At the r2SCAN level, Ti4Sc2O11 (C2/c, No. 15) shows a magnetic moment of 0.0 μB per atom.
According to r2SCAN, MoTa3C4 (Pm-3m, No. 221) has a formation energy of -0.5 eV per atom.
According to HSE06, Sm2Al3O6N (P-421m) (remark: 4f levels left out) has a theoretical band gap of 5.0 eV.
According to r2SCAN, a (101)-oriented surface of HfSr2O4 (Pbam, No. 55) has a surface energy of 0.9 J/m².
At the r2SCAN+rVV10 level, a (111)-oriented surface of sulvanite-type copper tantalum telluride (remark: may be polar) shows a surface energy of 0.8 J/m².
At the r2SCAN level, Al2BeSi3O10 (P-1, No. 2) shows a magnetic moment of 0.0 μB per atom.
According to HSE06, GaAuZn2Te4 (I-42m, No. 121) has a theoretical band gap of 1.3 eV.
According to r2SCAN+rVV10, TlGe2Te3 (P-31m, No. 162) has a bulk modulus of 31 GPa.